First-principles data

Compound; Method; Ti-P distance (new bond in the first product) [Å]; Ti-P Mayer bond order (new bond in the first product); Hirshfeld charge on the Ti in the first product [e]; H-F distance (new bond in the second product) [Å]; H-F Mayer bond order (new bond in the second product)
gas-phase reaction TiF4 + PH3 → Ti(PH2)F3 + HF; ωB97X-D3(BJ); 2.41; 1.09; 0.67; 0.93; 0.97